Calculations on one impact of a neutral 25 eV Cl atom on bare monoclinic HfO2(-111) (incident along the normal, aimed at a point 0.1 Å from the highest Hf atom, on a line that passes 1.69 Å from O at the top and 0.10 Å from Hf 0.9 Å below the top, slab at 0 K) with r²SCAN molecular dynamics (remark: the total energy wasn't well conserved; one trajectory, not a mean) yield a kinetic energy of the atoms that stay (at the run's end, after 539 fs) of 4.26 eV, a gain in potential energy (at the run's end, after 539 fs) of 4.72 eV and an energy carried off by the damping that stands for the surrounding solid (at the run's end, after 539 fs) of 6.51 eV.
Calculations on one impact of a neutral 25 eV Ar atom on β-Si₃N₄ (0001) surface with NH₂ and NH coverages of 6.0 and 6.0 nm⁻², loaded with 5.3 nm⁻² HCl (incident along the normal, on a line that passes 1.56 Å from Cl 2.5 Å above the top and 0.60 Å from H 0.7 Å above the top, slab at 0 K) with r²SCAN molecular dynamics (remark: one trajectory, not a mean) yield a kinetic energy of the atoms that stay (at the run's end, after 508 fs) of 4.18 eV, a gain in potential energy (at the run's end, after 508 fs) of 8.36 eV and an energy carried off by the damping that stands for the surrounding solid (at the run's end, after 508 fs) of 11.53 eV.
Calculations on one impact of a neutral 35 eV Ar atom on a-SiO₂ with F (reconstructed) (incident along the normal, aimed at a point 0.1 Å from the highest Si atom, on a line that passes 0.89 Å from F 0.8 Å above the top and 0.10 Å from Si 0.4 Å below the top, slab at 0 K) with r²SCAN molecular dynamics (remark: one trajectory, not a mean; a learned potential made the glass) yield a kinetic energy of the atoms that stay (at the run's end, after 234 fs) of 9.79 eV, a gain in potential energy (at the run's end, after 234 fs) of 15.08 eV and an energy carried off by the damping that stands for the surrounding solid (at the run's end, after 234 fs) of 6.54 eV.
With r²SCAN molecular dynamics, we obtain for one impact of a neutral 25 eV Ar atom on bare MgO(100) (incident along the normal, aimed at a point 0.1 Å from the highest atom, which is O, on a line that passes 0.09 Å from O at the top and 0.10 Å from Mg 2.1 Å below the top, slab at 0 K) (remark: the total energy wasn't well conserved; one trajectory, not a mean) a kinetic energy of the atoms that stay (at the run's end, after 218 fs) of 7.77 eV, a gain in potential energy (at the run's end, after 218 fs) of 8.63 eV and an energy carried off by the damping that stands for the surrounding solid (at the run's end, after 218 fs) of 5.92 eV.
Calculations on one impact of a neutral 5 eV F atom on MoS₂ monolayer (incident along the normal, aimed at a point 0.1 Å from the highest Mo atom, on a line that passes 1.77 Å from S at the top and 1.80 Å from S at the top, slab at 0 K) with r²SCAN molecular dynamics (remark: one trajectory, not a mean) yield a kinetic energy of the atoms that stay (at the run's end, after 678 fs) of 2.29 eV, a gain in potential energy (at the run's end, after 678 fs) of 1.22 eV and an energy carried off by the damping that stands for the surrounding solid (at the run's end, after 678 fs) of 1.40 eV.
Calculations on one impact of a neutral 25 eV H atom on Ru(0001) without adsorbates (incident along the normal, on a line that passes 0.77 Å from Ru at the top and 1.30 Å from Ru 2.0 Å below the top, slab at 0 K) with r²SCAN molecular dynamics (remark: one trajectory, not a mean; leaves out the loss to the electrons, which may be larger) yield a kinetic energy of the atoms that stay (at the run's end, after 77 fs) of 0.51 eV, a gain in potential energy (at the run's end, after 77 fs) of 0.53 eV and an energy carried off by the damping that stands for the surrounding solid (at the run's end, after 77 fs) of 0.01 eV.